Crystal  Case  Theory  Remark  Result
amorphous phase of InGaZnO₄ (3 K/ps quench)  O atom (neighbours Ga at 2.02 Å (which has 5 O), In at 2.12 Å (5 O), In at 2.18 Å (6 O), Zn at 2.20 Å (5 O)), defect-free, melt-quenched sample 3, broadened by 1 eV, energy scale aligned to the experimental peak of ZnO  LAK with a full core hole on r2SCAN geometries  not checked against measurements; a learned potential made the glass  O K-edge absorption cross section at the 1st of 3 peaks 0.97 Mb; σ_peak (O K-edge, 2nd of 3 peaks) 0.81 Mb; O K-edge XAS peak height (absolute cross section, 3rd of 3 peaks) 0.83 Mb
amorphous phase of In-Ga-Zn-O with 3:1:1 cation stoichiometry  O atom (neighbours Ga at 1.84 Å (which has 4 O), Zn at 2.04 Å (4 O), Zn at 2.07 Å (5 O), In at 2.15 Å (6 O)), defect-free, melt-quenched sample 2, broadened by 1 eV, energy scale aligned to the experimental peak of ZnO  r2SCAN with a full core hole  not checked against measurements; a learned potential made the glass  O K-edge absorption cross section at the 1st of 2 peaks 1.11 Mb; σ_peak (O K-edge, 2nd of 2 peaks) 0.99 Mb
amorphous In-Ga-Zn oxide (In:Ga:Zn = 1:3:6)  O atom (of a hydroxyl; neighbours Ga at 1.86 Å (which has 4 O), Zn at 1.91 Å (4 O); H at 1.005 Å; 1.0 Å from the defect) at interstitial H (charge +1; as a hydroxyl; nearest metals Zn at 2.4 Å, Ga at 2.5 Å, Zn at 2.6 Å, Zn at 2.8 Å and Zn at 2.9 Å), 1 eV broadening, energy scale calibrated to ZnO's measured peak  LAK with a full core hole on r2SCAN geometries  not checked against measurements; a learned potential made the glass  O K-edge absorption cross section at the 1st of 3 peaks 0.88 Mb; σ_peak (O K-edge, 2nd of 3 peaks) 1.55 Mb; O K-edge XAS peak height (absolute cross section, 3rd of 3 peaks) 0.45 Mb
amorphous phase of In-Ga-Zn-O with 5:1:6 cation stoichiometry  O atom (neighbours Zn at 1.97 Å (which has 4 O), Zn at 1.97 Å (4 O), In at 2.08 Å (5 O), Zn at 2.19 Å (5 O)), defect-free, melt-quenched sample 2, broadened by 1 eV, energy scale aligned to the experimental peak of ZnO  r2SCAN with half a core hole  not checked against measurements; a learned potential made the glass  O K-edge absorption cross section at the 1st of 5 peaks 0.78 Mb; σ_peak (O K-edge, 2nd of 5 peaks) 0.78 Mb; O K-edge XAS peak height (absolute cross section, 3rd of 5 peaks) 1.08 Mb; O K-edge NEXAFS peak height (absolute cross section, 4th of 5 peaks) 0.64 Mb; O K-edge NEXAFS peak height (absolute cross section, 5th of 5 peaks) 0.43 Mb
Ga₂O₃ with an amorphous structure  O atom (neighbours Ga at 1.94 Å (which has 5 O), Ga at 1.97 Å (4 O), Ga at 2.03 Å (6 O), Ga at 2.06 Å (5 O)), defect-free, melt-quenched sample 2, broadened by 1 eV, energy scale aligned to the experimental peak of ZnO  r2SCAN with half a core hole  not checked against measurements; a learned potential made the glass  O K-edge absorption cross section at the 1st of 3 peaks 1.40 Mb; σ_peak (O K-edge, 2nd of 3 peaks) 0.92 Mb; O K-edge XAS peak height (absolute cross section, 3rd of 3 peaks) 0.67 Mb
indium gallium oxide (amorphous, 3 In per 1 Ga)  O atom (neighbours In at 2.06 Å (which has 5 O), In at 2.07 Å (6 O), In at 2.10 Å (6 O)), defect-free, melt-quenched sample 4, broadened by 1 eV, energy scale aligned to the experimental peak of ZnO  r2SCAN with half a core hole  not checked against measurements; a learned potential made the glass  O K-edge absorption cross section at the 1st of 2 peaks 1.10 Mb; σ_peak (O K-edge, 2nd of 2 peaks) 1.00 Mb
amorphous phase of In-Ga-Zn-O with 2:1:1 cation stoichiometry  O atom (neighbours In at 2.08 Å (which has 6 O), In at 2.16 Å (5 O), In at 2.26 Å (5 O), In at 2.26 Å (6 O)), defect-free, melt-quenched sample 3, broadened by 1 eV, energy scale aligned to the experimental peak of ZnO  r2SCAN with a full core hole  not checked against measurements; a learned potential made the glass  O K-edge absorption cross section at the 1st of 3 peaks 0.94 Mb; σ_peak (O K-edge, 2nd of 3 peaks) 0.74 Mb; O K-edge XAS peak height (absolute cross section, 3rd of 3 peaks) 0.88 Mb
amorphous phase of In-Ga-Zn-O with 4:1:1 cation stoichiometry  O atom (neighbours Ga at 1.87 Å (which has 5 O), In at 2.08 Å (6 O), In at 2.14 Å (5 O); 2.56 Å from the defect) at an O vacancy (charge 0; the missing O was bonded to 3 In and 1 Zn; nearest metals In at 1.7 Å, In at 2.1 Å, Zn at 2.3 Å, In at 2.4 Å and Zn at 3.3 Å), broadening of 1 eV, energy axis shifted so the ZnO peak matches experiment  r2SCAN with a full core hole  not checked against measurements; a learned potential made the glass; it may ionize in a larger cell  O K-edge absorption cross section at the 1st of 3 peaks 1.23 Mb; σ_peak (O K-edge, 2nd of 3 peaks) 0.76 Mb; O K-edge XAS peak height (absolute cross section, 3rd of 3 peaks) 0.42 Mb
amorphous phase of In-Ga-Zn-O with 10:1:1 cation stoichiometry  O atom (neighbours Zn at 1.92 Å (which has 4 O), In at 2.07 Å (6 O), In at 2.11 Å (6 O)), defect-free, melt-quenched sample 3, broadened by 1 eV, energy scale aligned to the experimental peak of ZnO  r2SCAN with a full core hole  not checked against measurements; a learned potential made the glass  O K-edge absorption cross section at the 1st of 3 peaks 0.78 Mb; σ_peak (O K-edge, 2nd of 3 peaks) 0.60 Mb; O K-edge XAS peak height (absolute cross section, 3rd of 3 peaks) 0.87 Mb
amorphous In-Ga-Zn oxide (In:Ga:Zn = 2:1:2)  O atom (neighbours Ga at 1.88 Å (which has 4 O), Ga at 1.89 Å (4 O), Zn at 1.99 Å (4 O)), defect-free, quenched sample 1, 1 eV broadening, energy scale calibrated to ZnO's measured peak  LAK with a full core hole on r2SCAN geometries  not checked against measurements; a learned potential made the glass  O K-edge absorption cross section at the 1st of 3 peaks 1.22 Mb; σ_peak (O K-edge, 2nd of 3 peaks) 1.12 Mb; O K-edge XAS peak height (absolute cross section, 3rd of 3 peaks) 0.39 Mb
amorphous phase of In-Ga-Zn-O with 1:3:2 cation stoichiometry  O atom (of a hydroxyl; neighbours Ga at 1.84 Å (which has 4 O), In at 2.17 Å (6 O); H at 0.997 Å; 1.0 Å from the defect) at interstitial H (charge +1; as a hydroxyl; nearest metals Zn at 2.4 Å, Ga at 2.4 Å, In at 2.7 Å, Zn at 3.1 Å and In at 3.1 Å), broadening of 1 eV, energy axis shifted so the ZnO peak matches experiment  LAK with a full core hole on r2SCAN geometries  not checked against measurements; a learned potential made the glass  O K-edge absorption cross section at the 1st of 3 peaks 0.71 Mb; σ_peak (O K-edge, 2nd of 3 peaks) 1.30 Mb; O K-edge XAS peak height (absolute cross section, 3rd of 3 peaks) 0.48 Mb
amorphous phase of In-Ga-Zn-O with 1:1:2 cation stoichiometry  O atom (neighbours Zn at 1.92 Å (which has 4 O), Zn at 1.97 Å (6 O), In at 2.12 Å (5 O), Ga at 2.17 Å (6 O); 2.95 Å from the defect) at an O vacancy (charge 0; the missing O was bonded to 1 In, 1 Ga and 2 Zn; nearest metals Zn at 1.8 Å, Ga at 2.1 Å, In at 2.5 Å, Zn at 2.6 Å and Zn at 2.9 Å), broadening of 1 eV, energy axis shifted so the ZnO peak matches experiment  LAK with a full core hole on r2SCAN geometries  not checked against measurements; a learned potential made the glass  O K-edge absorption cross section at the 1st of 3 peaks 1.15 Mb; σ_peak (O K-edge, 2nd of 3 peaks) 0.73 Mb; O K-edge XAS peak height (absolute cross section, 3rd of 3 peaks) 0.46 Mb